Computed values

TlCuSe [P4/nmm] was studied in r2SCAN+rVV10, where its mass per unit volume equals 8.61 g/cc, its energy relative to the most stable decomposition products equals 26 meV per atom and its E_coh per atom equals 3.35 eV per atom.
Pt3Tl2 [No. 194] was studied in r2SCAN meta-GGA, where its mass per unit volume equals 16.80 g/cc, its E_coh per atom equals 4.40 eV per atom and its electronic density of states at the Fermi level N(EF) equals 0.10 per eV per atom.